- fluorite-type SrF2(110), 8.2-Å-thick slab: DFT-PBEsol surface energy 0.57 J/m² [experiment: SrF2 (fluorite, Fm-3m): surface energy = 0.42 J/m² (controlled cleavage)]
- alpha-Co(0001) (space group P6_3/mmc, no. 194), 9.9-Å-thick slab: SevenNet-0 (machine-learned potential) surface energy 1.78 J/m² [experiment: Co (β (HCP), P63/mmc): mean surface energy = 2.1 J/m²]
- Heusler ZrCo2Sn(110) (space group Fm-3m, no. 225), 6.6-Å-thick slab: PET-OMat-S (machine-learned potential) surface energy 1.53 J/m²
- orthorhombic NiGe(100), 10.6-Å-thick slab: WC (remark: doubtful: it includes the strain energy of another functional's geometry) surface energy 2.00 J/m²
- Mo2 Re1(100) (space group Fmmm, no. 69), 4.7-Å-thick slab: PET-OMAD-S (machine-learned potential) surface energy 3.63 J/m²
- Ti4CN (space group I-4m2), (100) surface, 6.2 Å film: vdW-DF-cx (remark: doubtful: it includes the strain energy of another functional's geometry) surface energy 2.30 J/m²
- Cu5 Ni1(100) (space group C2/m, no. 12), 6.1-Å-thick slab: optB88-vdW surface energy 1.58 J/m²
- RuRh (space group C2/m), (001) surface, 4.1 Å film: SevenNet-0 (machine-learned potential) surface energy 2.01 J/m²